Calculations on the (11-20) surface of hcp elemental ruthenium (No. 194) (5.4 Å thick layer) with DFT-PBE yield a density of electronic states g(E) within roughly 0.2 eV on either side of the Fermi level of 1.636 states/eV per atom.

With DFT (LDA), we obtain for the neutral Vac_Si defect (site 2 of 8) in monoclinic Ge7 Si8 Sn1 (No. 8) (48-site supercell) a total magnetization of the cell of 0.000 μB and a highest spin moment of any atom of 0.000 μB.

With DFT-PBEsol, we obtain for the (010) surface of monoclinic As2 Ge1 O1 Si1 (No. 9) (6.3 Å thick layer) a conduction band minimum below the vacuum level of 4.2 eV.

With DFT-PBE, we obtain for tetragonal H4 Hf1 V2 (No. 88) a formation energy of -0.3 eV per atom.

With DFT-r2SCAN, we obtain for the (010) surface of Al4P3As (Cm) (3.9 Å film) a conduction band minimum below the vacuum level of 3.6 eV.

Calculations on the (11-20) surface of rhombohedral sodium bismuth disulfide (No. 166) (12.0 Å thick layer) with DFT-PBEsol yield a ⟨d_NN⟩ of 2.661 Å, a slab thickness between the outermost nuclei of 9.994 Å and a min. internuclear distance of 2.575 Å.

Calculations on Hf3ZrN4 (Pm-3m) with DFT-r2SCAN (remark: doubtful: two programs disagree under PBEsol) yield a mean atomic volume of 12 Å^3/atom.

Calculations on the (010) surface of orthorhombic Al1 As3 Ga1 In1 (No. 44) (10.4 Å thick layer) with DFT-PBEsol yield an ionization potential of 5.0 eV.

Calculations on the (0001) surface of hexagonal indium metal (No. 194) (8.1 Å thick layer) with WC (remark: doubtful: it includes the strain energy of another functional's geometry) yield a γ_surf of 0.4 J/m2. Experiment gives In (I4/mmm) a mean surface energy of 0.63 J/m² (generally measured just below the melting point).

With rSCAN, we obtain for the (110) surface of LiH (Fm-3m) (9.8 Å film) (remark: doubtful: it includes the strain energy of another functional's geometry) a γ_surf of 0.8 J/m2.

Calculations on the Sb_Te defect in cubic lead monotelluride (No. 225) (1 in every 16 substituted) with DFT-PBEsol (remark: doubtful: it includes the strain energy of another functional's geometry) yield a substitution energy of 1.2 eV.

Calculations on the Nb_Zr defect (site 2 of 2) in orthorhombic Hf1 O8 Zr3 (No. 25) (1 in every 6 substituted) with DFT-PBEsol yield a total magnetization of the cell of 0.999 μB and a highest spin moment of any atom of 0.716 μB.

Calculations on the (101) surface of tetragonal Hf4 Ni1 P1 (No. 124) (4.0 Å thick layer) with PET-OMat-S (machine-learned potential) yield a γ_surf of 1.7 J/m2.

With DFT-PBE, we obtain for the (0001) surface of trigonal Ge1 Si1 Ta1 (No. 153) (6.7 Å thick layer) a work function Φ of 4.4 eV.

Calculations on RuCoSi4 (C2/m) with MACE-MPA-0 (machine-learned potential) yield a formation energy of -0.4 eV per atom.

With rigid-ion Morse (force field), we obtain for the (0001) surface of alpha-quartz germanium(IV) oxide (5.8 Å thick layer) a γ_surf of 2.3 J/m2.

Calculations on orthorhombic Mo1 Ta1 (No. 65) with RPBE yield a calculated band gap of 0.0 eV.

With DFT-PBEsol, we obtain for the (010) surface of orthorhombic Nb2 S1 Sn1 (No. 44) (5.3 Å thick layer) a ⟨d_NN⟩ of 2.567 Å, a slab thickness between the outermost nuclei of 4.984 Å and a min. internuclear distance of 2.366 Å.

With DFT (LDA), we obtain for cubic elemental chromium (No. 229) a density of electronic states g(E) within roughly 0.2 eV on either side of the Fermi level of 0.688 states/eV per atom and an average Fermi velocity of 5.430 10⁵ m/s.

Calculations on tetragonal O4 Ti1 V1 (No. 113) with r²SCAN+D3(BJ)-ATM (remark: doubtful: it includes the strain energy of another functional's geometry) yield a formation energy of -3.0 eV per atom.

Calculations on a film with its surfaces parallel to the (100) planes of Nb1 O4 W1 (~11 Å slab cut parallel to {110} of the tetragonal parent structure, with Se occupying the outermost O sites) with DFT-r2SCAN yield a work function Φ of 4.7 eV.

Calculations on the Sn_As defect in orthorhombic As1 Ga1 In2 Sb2 (No. 31) (1 in every 4 substituted) with PBEsol+D3(BJ) (remark: doubtful: it includes the strain energy of another functional's geometry) yield a substitution energy of 1.0 eV.

With DFT-r2SCAN, we obtain for the (111) surface of L12 Pd3Fe (Pm-3m) (6.6 Å film) a work function Φ of 4.9 eV.

Calculations on monoclinic Ag2 In5 (No. 12) with DFT-PBEsol yield a density of electronic states g(E) within roughly 0.2 eV on either side of the Fermi level of 0.390 states/eV per atom.

Calculations on the Nb_Hf defect in trigonal Hf1 N3 Zr2 (No. 164) (1 in every 4 substituted) with DFT-PBE yield a unit-cell edge length a of 3.229 Å, a c lattice constant of 7.912 Å, a ⟨d⟩ from the doped site to its 6 NNs of 2.285 Å and a ΔV/V (per-atom volumes) of -0.646 %.

With RPBE+D3, we obtain for BiAsSb2Se3Te3 (Pm) (remark: doubtful: it includes the strain energy of another functional's geometry) a formation energy of -0.2 eV per atom.

Calculations on the neutral Vac_Sb defect (next to 1 Se and 5 Te) in triclinic Sb4 Se1 Te5 (No. 2) (30-site supercell, all Δμ = 0 relative to the elemental phases) with DFT (LDA) (remark: doubtful: it includes the strain energy of another functional's geometry) yield a formation energy E_f of 2.0 eV.

With HSE06@PBE, we obtain for the (110) surface of rock-salt strontium monosulfide (16.9 Å thick layer) a conduction band minimum below the vacuum level of 1.7 eV.

Calculations on the B_C defect in rock-salt hafnium(IV) carbide (No. 225) (1 in every 16 substituted) with DFT (LDA) yield a substitution energy of 1.3 eV.

With PW91, we obtain for the (0001) surface of hexagonal close-packed palladium (6.8 Å thick layer) a work function Φ of 5.3 eV. As measured, Pd (Fm-3m) has a work function of 5.12 eV (given as chemical potential of solid metal).

With DFT-PBEsol, we obtain for the (110) surface of tetragonal Al4 Co1 Pt1 Ru2 (No. 123) (10.5 Å thick layer) a calculated band gap of 0.0 eV.

With DFT-PBEsol, we obtain for the (100) surface of orthorhombic C1 Ge4 Si5 (No. 44) (3.7 Å thick layer) a γ_surf of 0.9 J/m2.